First-principles data

Task: estimate the r²SCAN50 result for monoclinic CsAgS₃ (C2/c, #15).
Answer: calculated bandgap energy 4.89 eV

Q: What does vdW-DF-C09 give for a (010)-oriented film of MgCdZnTe₃ (approximately 9 Å thick, indexed in the ordered unit cell, with Se on the outermost Te sites)?
A: The calculated bandgap energy is 1.76 eV.

Task: estimate the HSE06 hybrid DFT result for a (110)-oriented surface of orthorhombic ordered Sr₀.₅Ca₁.₅Ge (Pmc2₁, #26) (slab thickness = 4.3 Å).
Answer: calculated bandgap energy 0.00 eV

Task: estimate the DFT-LDA result for a (100)-oriented surface of monoclinic Ir₃Zn₇ (C2/m, #12) (slab thickness = 13.3 Å).
Answer: calculated bandgap energy 0.00 eV